Calculated properties

A Bi_Au center in Ba2AuS3 (C2/m, No. 12) (1 out of 5) was studied in DFT-PBEsol, where its energy of substitution equals 0.3 eV.
A Co_Cu center in AgCu4 (C2/m, No. 12) (1 out of 24) was studied in r2SCAN+rVV10, where its density of states within about 0.4 eV of the Fermi energy equals 0.286 states/eV per atom, its spin polarisation in the vicinity of the Fermi level equals -5.68 %, its total spin magnetic moment of the cell equals 1.932 μ_B and its highest spin magnetic moment among all atomic sites equals 1.947 μ_B.
Within vdW-DF3-opt1, a 2D form of Pt2STe3 is found to have an ionisation energy of 4.9 eV.
Within DFT-PBEsol, Sc3CoCu2 (Cmmm, No. 65) is found to have a density of states within about 0.4 eV of the Fermi energy of 0.704 states/eV per atom, a spin polarisation in the vicinity of the Fermi level of 0.14 % and a highest spin magnetic moment among all atomic sites of 0.263 μ_B.